First-principles data

ZnBeSeTe in Pmm2, #25
functional: PET-OMat-S+D3(BJ) (machine-learned potential)
average volume per atom: 22.1 Å3/atom

Sr2ZnAsBi in Cmc21
functional: r²SCAN
hole effective mass m<sub>h</sub>* harmonically averaged over directions: 0.146 m0

Rb<sub>3</sub>CsH<sub>4</sub>Se<sub>4</sub> in P1, #1, -2% axial strain in the [100] direction
functional: r²SCAN
maximum first-shell Rb–neighbour separation r<sub>max</sub>: 3.875 Å
mean ε<sub>trans</sub>: 0.265 %

ZrNbCu2Si4 in P4mm
functional: r²SCAN
bulk resistivity at room temperature: 21.1 μΩ-cm

rhombohedral C3S
functional: r²SCAN
remark: without LO-TO splitting
highest-frequency Γ mode without LO–TO splitting: 972 cm^-1

CdYAl in P63/mmc
functional: HSE06
calculated band gap: 0.00 eV

SnSi6C in Pm, -0.75% biaxial strain in the (100) plane
functional: PBEsol
remark: doubtful
lowest zone-center optical phonon frequency (negative if imaginary): 41.93 cm^-1

Au<sub>2</sub>Na<sub>3</sub>Br in P4/mmm, #123
functional: PBEsol
average volume per atom: 21.9 Å3/atom